Simulation summary

rearranged form of bare β-Ga2O3(010), recoil ejection of O from the surface, kick 25° from the outward normal at a random open azimuth to the O atom, which has 2 O-Ga bonds to the surface and is outermost, 1.37 nm² cell at 0 K, one trajectory after a recoil of 9.37 eV; r2SCAN molecular dynamics; force pulling the O back (at 6.11 fs) 3.42 eV/Å; force pulling the O back (at 11.99 fs) 3.21 eV/Å; force pulling the O back (at 18.6 fs) 2.88 eV/Å; force pulling the O back (at 28.5 fs) 2.10 eV/Å; force pulling the O back (at 39.74 fs) 1.36 eV/Å; force pulling the O back (at 53.99 fs) 0.62 eV/Å